Within rVV10, Pb3CdSSe3 (Imm2) (-0.5% biaxial strain parallel to (001)) is found to have an energy difference ΔE with respect to the unstrained lattice of 0.561 meV/atom and a mean biaxial stress (tension positive) of -0.646 GPa. Within vdW-DF2, MgZn3Se2Te2 (P3m1) (-3.6% biaxial strain in the (0001) plane) is found to have an energy difference ΔE with respect to the unstrained lattice of 20.91 meV/atom and a mean biaxial stress (tension positive) of -3.255 GPa. rhombohedral Sb (R-3m) (+2.25% shear strain between [1-100] and [0001]) was studied in PET-OMAD-S (machine-learned potential), where its energy difference ΔE with respect to the unstrained lattice equals 1.467 meV/atom and its stress in shear equals 0.692 GPa. Within PET-MAD-S 1.6 (machine-learned potential), famatinite Cu3SbS4 (I-42m) (+2.4% biaxial strain in the (100) plane, other dimensions held) is found to have an energy difference ΔE with respect to the unstrained lattice of 10.79 meV/atom and a mean biaxial stress (tension positive) of 3.550 GPa.